Calculated properties

loss of one Cl atom from adsorbed TiCl<sub>4</sub> to the Si/Ti-terminated Ti<sub>5</sub>Si<sub>3</sub>(0001) surface, leaving TiCl<sub>3</sub>* and Cl*
functional: optB88-vdW//rev-vdW-DF2
remark: the same calculation in rev-vdW-DF2 missed its lab check; the program warned about an electronic state; it probably has a faster way to split
barrier height from the adsorbed reactant to the transition state: 0.10 eV
apparent activation barrier, referenced to the gas-phase reactant: -2.67 eV

the reaction Al(N(CH3)2)2(CH3O)* → Al(N(CH3)2)(CH3O)* + N(CH3)2* on Al-terminated D023-ZrAl3(110)
functional: RPBE//rev-vdW-DF2
barrier height from the adsorbed reactant to the transition state: 0.64 eV
apparent activation barrier, referenced to the gas-phase reactant: -1.13 eV

HfSiO4 (space group I41/amd), F on O's site next to interstitial H, charge -1, spin 1/2, about C1 symmetry, nucleus: Si with 1 H at 1.47 Å, 3 O at 1.65 to 1.67 Å and 1 F at 1.98 Å, 3.59 Å from the atom with the most spin
functional: r2SCAN on HSE06 geometries
remark: this charge is never the stable one; the isotropic part lacks core polarization
Fermi-contact hyperfine coupling a for silicon-29: -132 MHz
A<sub>dip</sub>(²⁹Si) (A∥ = A<sub>iso</sub> + 2A_dip): -3.17 MHz

third intermediate in breaking the Si-Ge bond of the SiGe model cluster SiF<sub>3</sub>-Ge(GeH<sub>3</sub>)<sub>3</sub> with HF<sub>2</sub>⁻ ions in water, 3 further explicit waters, etchant at 1 mol/L, associative path; at this point: with the bond broken and a new group on the center
functional: B3LYP-D4/C-PCM
Si(central)–Ge(leaving) bond length: 4.523 Å

amorphous indium zinc oxide with an atomic In:Zn ratio of 5:1, O atom (bonded to 4 In; to 3 In without the defect; 3.62 Å from the defect) at interstitial H (charge -1; as H on metal; nearest metals In at 1.7 Å, In at 2.5 Å, In at 3.1 Å, In at 3.3 Å and In at 3.4 Å)
functional: LAK on r2SCAN geometries
remark: such values missed their lab check; a learned potential made the glass; usually not the lowest form at this charge; includes a lasting rearrangement of the glass; the sign means little, as η is near 1
¹⁷O quadrupolar coupling constant C_Q: 3.53 MHz

aqueous conversion of [Ti(C7H5O3)(OH)(H2O)3]²⁺ (distorted octahedral, singlet, ligand bound by 1 carboxyl O and 1 phenolic O, protonated at carboxyl O) to [TiO(C7H6O3)(H2O)4]²⁺ (octahedral, singlet, ligand bound by 1 carboxyl O, protonated at carboxyl O and phenolic O), balanced by liquid water; ligand, in any protonation state: salicylate
functional: r2SCAN-D4/SMD//B3LYP-D4 with no outer waters
remark: not checked against measurements
standard Gibbs energy difference (products − reactants) at 25 °C: 33.4 kJ mol⁻¹

V_O–2H complex near the Al<sub>2</sub>O<sub>3</sub>/GaN(0001) interface, 4.8 Å deep in a-Al<sub>2</sub>O<sub>3</sub> on Ga-face GaN (0001), interface 1
functional: HISS
remark: one site in one model; the same calculation in HSE06 missed its lab check
ε(+2/0) − E<sub>VBM</sub>, GaN: 3.20 eV

amorphous indium gallium oxide with an atomic In:Ga ratio of 1:2, O atom (bonded to 1 In and 2 Ga; 2.38 Å from the defect) at interstitial H (charge +1; as a hydroxyl; nearest metals Ga at 2.3 Å, Ga at 2.4 Å, In at 2.8 Å, Ga at 3.0 Å and Ga at 3.0 Å)
functional: r²SCAN
remark: not checked against measurements; a learned potential made the glass; without the cell's charged background, about 0.2 eV higher per unit of positive charge; with the core hole its sign may differ
initial-state oxygen 1s core-electron binding energy minus its mean value in the film without defects: -0.09 eV
ΔE<sub>B</sub>(O 1s, initial state) with respect to the same site in the defect-free cell: 0.16 eV

(0001)-oriented β-Si<sub>3</sub>N<sub>4</sub> with 6.0 NH<sub>2</sub> and 6.0 NH surface species per nm², band of the rock of NH2 bonded to Si (3 modes per cell) at the reacting site before the step N-H* + Si(nPr)(OMe)3 → N-Si(nPr)(OMe)2* + MeOH, 1.5 nm² surface cell
functional: PBEsol
remark: not checked against measurements
infrared intensity per cell for polarization perpendicular to the surface: 1.7 km/mol

amorphous indium zinc oxide with an atomic In:Zn ratio of 1:3, 11 O atoms (those within 4 Å of the defect) at interstitial H (charge -1; as H on metal; nearest metals Zn at 1.6 Å, Zn at 1.9 Å, In at 2.2 Å, Zn at 3.0 Å and Zn at 3.1 Å)
functional: r²SCAN
remark: not checked against measurements; a learned potential made the glass; usually not the lowest form at this charge; without the cell's charged background, about 0.2 eV higher per unit of positive charge
average initial-state O 1s BE shift vs. the same atoms in the defect-free cell: -0.12 eV

step Ir(acac)3* → Ir(acac)2* + acac* on the (111) face of iridium precovered by 3.7 CH<sub>3</sub> adsorbates per nm², 1.61 nm² cell, acac: acetylacetonate
functional: rev-vdW-DF2
remark: DFT didn't follow the whole path
Ir-O bond length in the transition state (breaking bond): 2.08 Å
ν‡ (magnitude of the imaginary frequency, fixed slab): 106 cm-1
q<sub>ads</sub>(TS), net Bader charge: -0.54 e
ZPE correction to the forward barrier: -0.01 eV

wurtzite Al0.75Sc0.25N with O on 6.25% of the anion sites and compensating vacancies on 2.08% of the cation sites, (0001) film at +2% biaxial strain, one quasi-random Al35Sc12N45O3 cell, lowest unconstrained path found for polarization reversal in 48 formula units
functional: r2SCAN+rVV10
remark: not checked against measurements
energy barrier for polarization reversal: 59.0 meV per formula unit

zinc-blende BN, interstitial Ag (Ag<sub>i</sub>)
functional: r²SCAN
remark: this charge state isn't settled; may be far off, from a poor partition
Q<sub>Bader</sub>(Ag), q = +3: 0.81 e

H/Mo(100) with 2.5 H atoms nm⁻² adsorbed on the originally clean surface, reaction H(g) → H(surface), 0.79 nm² supercell
functional: rev-vdW-DF2//r2SCAN+rVV10
remark: r2SCAN+rVV10 missed its lab check; r2SCAN+rVV10's magnetism here may be an artefact
mean ΔE<sub>rxn</sub> from zero up to this coverage: -3.17 eV

Nb at Hf's lattice site in an m-HfO<sub>2</sub>(010) stack between TiN(001) electrodes, excess O 7.5 nm⁻², at interface 1, 3.0 Å from the electrode's outer plane, bonded to 7 O, 9.4×10¹³ per cm²
functional: HSE06
remark: one site in one model; a hybrid's energy for a metal is a doubtful reference; not checked against measurements
formation energy at the electrode's Fermi level (against bcc Nb and hcp Hf): 2.31 eV

Ru (space group P6<sub>3</sub>/mmc, #194), complex of two copper atoms replacing two ruthenium atoms, 96-site supercell, pair separation 2.69 Å, lattice-site separation 2.71 Å, 4 common host neighbors
functional: r²SCAN
relaxation volume difference ΔΩ<sub>rel</sub> (pair minus sum of isolated defects): 0.0 Å³
largest shift in position of any host atom: 0.03 Å
partial charge on copper from Bader analysis: 0.05 e
shortest Cu-Ru interatomic distance: 2.65 Å
distance of the copper atom from its nominal lattice position: 0.01 Å